Computed values

Ba₃HfTi₂O₉ [Cmm2] by HSE06+D3(BJ)-ATM => theoretical largest eigenvalue gap in the neighborhood of the Fermi level 3.792 eV, theoretical energy separation between the highest filled and lowest empty states 3.792 eV
SnSi4C5 [R3m], Ga substituting for Sn, 1 in 4 by GFN1-xTB (tight binding) => theoretical largest eigenvalue gap in the neighborhood of the Fermi level 1.948 eV, theoretical energy separation between the highest filled and lowest empty states 0.000 eV
LiH2N [P42/ncm] by HSEsol => theoretical largest eigenvalue gap in the neighborhood of the Fermi level 4.857 eV, theoretical energy separation between the highest filled and lowest empty states 4.857 eV
Na₄HgP₂ [R-3m] by DFT (LDA) => theoretical largest eigenvalue gap in the neighborhood of the Fermi level 0.786 eV, theoretical energy separation between the highest filled and lowest empty states 0.786 eV
WMoS₃Se [P3m1], neutral S vacancy (site 1 of 3), 24-atom cell by PBE0@PBE => theoretical largest eigenvalue gap in the neighborhood of the Fermi level 1.672 eV, theoretical energy separation between the highest filled and lowest empty states 1.672 eV
β-TaNO [P2₁/c] by PBE+rVV10L => theoretical largest eigenvalue gap in the neighborhood of the Fermi level 1.908 eV, theoretical energy separation between the highest filled and lowest empty states 1.908 eV; vs measured: band gap 2.29 eV
Ga₃Al₂P₃As₂ [Cm] by DFT-PBEsol => theoretical largest eigenvalue gap in the neighborhood of the Fermi level 1.124 eV, theoretical energy separation between the highest filled and lowest empty states 1.124 eV
Sn₂SiGeO₈ [Immm], neutral Si-on-Sn antisite defect, 24-atom cell by HSE06@PBE => theoretical largest eigenvalue gap in the neighborhood of the Fermi level 3.030 eV, theoretical energy separation between the highest filled and lowest empty states 3.030 eV
SnSe2, sheet, under +1.5% of biaxial strain in its plane by DFT-HSE06 => theoretical largest eigenvalue gap in the neighborhood of the Fermi level 1.525 eV, theoretical energy separation between the highest filled and lowest empty states 1.525 eV
cubic BaSnO3 [Pm-3m], Au substituting for Ba, 25% Au by DFT-PBE => theoretical largest eigenvalue gap in the neighborhood of the Fermi level 0.309 eV, theoretical energy separation between the highest filled and lowest empty states 0.309 eV; vs measured: undoped BaSnO3 (perovskite, Pm-3m): band gap 3.0 eV (approximate)
GeSi2N4 [Pm] by DFT-r2SCAN => theoretical largest eigenvalue gap in the neighborhood of the Fermi level 4.275 eV, theoretical energy separation between the highest filled and lowest empty states 4.275 eV
Ga₃As₂P [I-4m2], Ge atom occupying an As lattice site, 1 in 10 by DFT-PBEsol => theoretical largest eigenvalue gap in the neighborhood of the Fermi level 0.816 eV, theoretical energy separation between the highest filled and lowest empty states 0.000 eV